Computed values

unpassivated silicon (100) in the p(2×2) tilted-dimer structure, surface Si atom (bonded to 3 Si, and to I of the adsorbate; 0.3 Å below the adsorbate-free surface's top heavy atom; one of 4 alike) beside reacted SiI4 (split into I2Si (on Si) and 2 × I (on Si)), surface coverage 0.85 nm⁻² by HSE06 ΔSCF on r2SCAN+rVV10 geometries (remark: its lab check passed, but had no case like this; other products may be lower) => core-level Si 2p3/2 binding energy (from the vacuum level of the adsorbate-free surface, calibrated to one measured line) 104.95 eV, core-level Si 2p3/2 binding-energy shift (relative to the substrate's own line) 0.66 eV